PBE+U run on Pb2MnO3F (P4/nmm) finished: net magnetization = 0.57 μ_B/atom
GGA-PBEsol run on Fe6AlSbN2 (I-42m), in the unit cell of Fe6AlAsN2 (remark: doubtful: the cell's symmetry or starting geometry may have kept it from a lower structure) finished: net magnetization = 0.16 μ_B/atom
PW91 run on CaMnSi (P4/nmm), +1.5% uniaxial strain along [001] finished: net magnetization = 0.65 μ_B/atom
PBE+U run on Ba2MnAs2O8 (C2/m) finished: net magnetization = 0.00 μ_B/atom
GGA-PBE run on Sr2RuSnO6 (I4/m), -0.5% biaxial strain in the (100) plane (remark: not the ground state) finished: net magnetization = 0.20 μ_B/atom
r²SCAN run on Mn2AgAl intermetallic (P4/mmm), ↑↓↑↓ spin stacking of (100) planes finished: net magnetization = 0.00 μ_B/atom
LAK run on FePtNi2 (Pmm2) finished: net magnetization = 1.33 μ_B/atom
GGA-PBEsol run on lithium vanadium fluoride LiVF3 (R-3) finished: net magnetization = 0.00 μ_B/atom